Calculated properties

Task: estimate the harmonic transition-state theory on RPBE//rev-vdW-DF2 result for Mo(C₂H₅)Cl₄* dissociation into MoCl₄* and C₂H₅* on Mo(110) (remark: only an estimate, as no saddle converged; a reactant or product has no intact minimum).
Answer: log10 k_b (s⁻¹ per site, unit coverages) at 300 °C -3.5

Task: estimate the harmonic transition-state theory on optB88-vdW//rev-vdW-DF2 result for IrHCl₂* dissociation to IrCl₂* + H* at the (111) surface of iridium (remark: the same calculation in rev-vdW-DF2 missed its lab check on barriers; a bond is so stretched that an adsorbate may be little more than its pieces).
Answer: log10 k_b (s⁻¹ per site, unit coverages) at 300 °C 10.1

Q: What does harmonic transition-state theory on RPBE//rev-vdW-DF2 give for the decomposition of adsorbed SiH₄ to adsorbed SiH₃ and adsorbed H on silicon-terminated C54 TiSi₂(111) with 8.8 preadsorbed bromine atoms per square nanometer (1.36 nm² cell) (remark: the surface itself rearranges; an adsorbed state may be short-lived; the layer has a lower arrangement that the search missed; the barrier may be too high, as the path starts above the reactants' lowest state; counts from the reactant's rearranged layer; the top may be too high, as its layer is in a higher form than the reactant's; the search may have missed a lower arrangement of the layer; may include a further rebuilding of the surface; the layer is metastable)?
A: The log10 k_b (s⁻¹ per site, unit coverages) at 300 °C is 2.5.

Task: estimate the harmonic transition-state theory on r2SCAN+rVV10//rev-vdW-DF2 result for SiH₃OC(CH₃)(CHC(CH₃)(O))* → SiH₃* + acac* on Rh(211) (acac: acetylacetonate) (remark: the same calculation in rev-vdW-DF2 missed its lab check on barriers; a bond is so stretched that an adsorbate may be little more than its pieces; the path may rise further; it probably has a faster way to split; only an estimate, as no saddle converged; the slab's lower magnetic state isn't used; further bonds break past the saddle).
Answer: log10 k_b (s⁻¹ per site, unit coverages) at 300 °C -6.4